First-principles data

tetragonal YTiRh<sub>2</sub> [P4/mmm] / PBEsol / K<sub>0</sub>: 152 GPa